{"compound": "SbH2Cl6", "space_group": "C2/c", "method": "r2SCAN+rVV10 shifted to the HSE06 gap", "index of refraction for 589 nm light polarized perpendicular to the bc-plane": 1.95, "refractive index nb at 589 nm": 2.05, "nc(589 nm)": 2.12}
{"compound": "C24H46Cl2P2Pd", "space_group": "#2", "method": "r2SCAN+rVV10 shifted to the HSE06 gap", "refractive index (589 nm, 42° from c)": 1.69, "index of refraction at 589 nm along a principal axis tilted 48° from b": 1.73, "index of refraction at 589 nm along a principal axis tilted 51° from b": 1.79}
{"compound": "Cs2KAu3Bi2", "space_group": "R-3m", "method": "r2SCAN+rVV10 shifted to the HSE06 gap", "refractive index at 589 nm (E ⊥ c)": 4.54, "nc(589 nm)": 4.57}
{"compound": "C16H12B2Mn2O6", "space_group": "#14", "method": "r2SCAN+rVV10 shifted to the HSE06 gap", "nc(589 nm)": 1.86, "index of refraction for 589 nm light polarized perpendicular to the bc-plane": 1.92, "refractive index nb at 589 nm": 1.96}
{"compound": "EuHO5S", "space_group": "#14", "method": "r2SCAN shifted to the HSE06 gap", "refractive index (589 nm, 3° from c)": 1.85, "589 nm index of refraction with vibration direction approximately normal to (100)": 1.88, "refractive index nb at 589 nm": 1.89}
{"compound": "Al2Bi3Cs3", "space_group": "#11", "method": "r2SCAN+rVV10 shifted to the HSE06 gap", "refractive index (589 nm, 15° from c)": 3.51, "589 nm refractive index along an indicatrix axis inclined at 34° to a": 3.71, "refractive index nb at 589 nm": 4.18}
{"compound": "Na2Ca3CeSe6", "space_group": "C2/m", "method": "r2SCAN+rVV10 shifted to the HSE06 gap", "refractive index nb at 589 nm": 2.71, "589 nm refractive index along an indicatrix axis inclined at 9° to a": 2.74, "principal refractive index at 589 nm (axis nearly normal to the ab plane)": 2.89}
{"compound": "Pb3V2O8", "space_group": "P21/c", "method": "r2SCAN shifted to the HSE06 gap", "589 nm refractive index along an indicatrix axis inclined at 13° to a": 2.27, "refractive index nb at 589 nm": 2.29, "refractive index (589 nm, 37° from c)": 2.38}
{"compound": "Ba4N5Pu", "space_group": "#79", "method": "r2SCAN shifted to the HSE06 gap", "refractive index at 589 nm (E ⊥ c)": 3.37, "nc(589 nm)": 3.05}
{"compound": "Br2CeO", "space_group": "#194", "method": "r2SCAN+rVV10 shifted to the HSE06 gap", "refractive index at 589 nm (E ⊥ c)": 3.68, "nc(589 nm)": 3.22}
{"compound": "As2RaZn2", "space_group": "#139", "method": "r2SCAN shifted to the HSE06 gap", "refractive index at 589 nm (E ⊥ c)": 3.76, "nc(589 nm)": 3.90}
{"compound": "Ac2CoCuO6", "space_group": "#12", "method": "r2SCAN+U shifted to the HSE06 gap", "index of refraction at 589 nm for light polarized perpendicular to the ab-plane": 4.16, "refractive index nb at 589 nm": 4.28, "n (E ∥ a, λ = 589 nm)": 5.80}